Computed values

| compound | space group | theory | mean free path of electrons at 300 K in r2SCAN [nm] |
|---|---|---|---|
| Hf4Si3AsTe4 | Pmm2 | phonons alone in r²SCAN, at 300 K | 19.1 |
| ScZr2N3 | Pnnm | phonons alone in r²SCAN, at 300 K | 11.0 |
| B1 ZrC | - | phonons alone in r²SCAN, at 300 K | 20.5 |
| SrPd2Ge | R-3m | phonons alone in r²SCAN, at 300 K | 7.7 |
| Pt2Ga3 | P-3m1 | phonons alone in r²SCAN, at 300 K | 7.8 |
| WRe3C2 | P-6m2 | phonons alone in r²SCAN, at 300 K | 11.6 |
| Ti2Zn2N | P-3m1 | phonons alone in r²SCAN, at 300 K | 6.4 |
| TiVC2 | Pmmn | phonons alone in r²SCAN, at 300 K | 3.0 |